{"compound": "amorphous phase of InGaZnO4 (3 K/ps quench)", "system": "H atom (neighbours Zn at 1.81 Å (which has 4 O), Zn at 1.97 Å (4 O), Ga at 2.03 Å (5 O); nearest O at 2.54 and 2.55 Å) at interstitial H (charge -1; as H on metal; nearest metals Zn at 1.8 Å, Zn at 2.0 Å, Ga at 2.0 Å, Ga at 2.8 Å and Zn at 3.1 Å)", "method": "r2SCAN meta-GGA", "remark": "such values missed their lab check, which had only other elements; a learned potential made the glass; usually not the lowest form at this charge", "quadrupole coupling C_Q of ²H [MHz]": 0.030, "field-gradient asymmetry η": 0.59}
{"compound": "α-quartz SiO2", "space_group": "P3221", "system": "C on Si's site next to Ge on Si's site, charge +1, spin 1/2, about C1 symmetry, nucleus: C with 3 O at 1.27 to 1.28 Å, part of the defect, 2.48 Å from the atom with the most spin", "method": "r²SCAN on HSE06 geometries", "remark": "in a test radical the isotropic part was over 25% off the all-electron value", "isotropic ¹³C hyperfine coupling a [MHz]": 0.02, "axial ¹³C hyperfine coupling b (A∥ = a + 2b) [MHz]": 1.02}
{"compound": "monoclinic hafnia", "space_group": "P2_1/c, monoclinic", "system": "Sn atom occupying a Hf lattice site, net spin 0 μB at charge 0 and 1 μB at charge -1", "method": "r2SCAN meta-GGA", "remark": "one charge is never the lowest (negative U)", "mass-weighted displacement ΔQ between the charge states (0/-1) [amu^½ Å]": 1.90, "largest displacement of an atom between the charge states (0/-1) [Å]": 0.17}